Calculated properties

Q: What does r2SCAN give for Ti2SiGe in Pmmm (+1% biaxial strain in the (001) plane, other dimensions held)?
A: The theoretical band gap is 0.00 eV.

Q: What does PBE0 give for alpha-caesium lead triiodide?
A: The theoretical band gap is 2.41 eV.